Simulation summary

Experimentally, TiBr4 (Pa-3) has a = 11.27 Å (D1_1 (SnI4 type), diffraction). With PBE+D3, we obtain for TiBr₄ (titanium(IV) bromide) (No. 205) an a of 11.135 Å.
With r2SCAN, we obtain for BiTeCl (P63mc) an atomic volume of 34.7 Å^3/atom.
Calculations on anglesite (PbSO4) (Pnma) with r2SCANh yield an ε_∞ of 3.40.
With B3LYP, we obtain for alpha-strontium metasilicate (No. 15) a calculated minimum vertical gap between the valence and conduction bands of 6.71 eV.